Computed values

r2SCAN run on Zn2Ni3La [P6/mmm, #191] finished: formation enthalpy = -0.33 eV per atom
LDA run on Pb4ZnS2Te3 [R3m, #160] finished: formation enthalpy = -0.25 eV per atom
LDA run on PbGe2SeTe2 [P3m1, #156] finished: formation enthalpy = -0.23 eV per atom
optPBE-vdW run on Ir2NiAu2 [R-3m] finished: formation enthalpy = 0.20 eV per atom
GAM run on TlCa2IO6 [R3, #146] finished: formation enthalpy = -1.39 eV per atom
PBEsol run on RhZr3Hf2 [R-3m, #166] finished: formation enthalpy = -0.21 eV per atom
r²SCAN+rVV10 run on RhCo3As4 [Pm, #6] finished: formation enthalpy = -0.28 eV per atom
r²SCAN+D3(BJ)+SOC run on VTi3C2P2 [P3m1, #156] finished: formation enthalpy = -1.12 eV per atom
r²SCAN+D3(BJ) run on Sr2HfS4 [Pbam] (remark: doubtful: it includes the strain energy of another functional's geometry) finished: formation enthalpy = -2.28 eV per atom
rVV10 run on TiSn2S2Se4 [P-3m1, #164] finished: formation enthalpy = -0.61 eV per atom
r2SCAN run on Zr3O2S [P63/mmc] finished: formation enthalpy = -2.20 eV per atom
r2SCAN run on Ba4Zn2AsP3 [Cm] finished: formation enthalpy = -1.12 eV per atom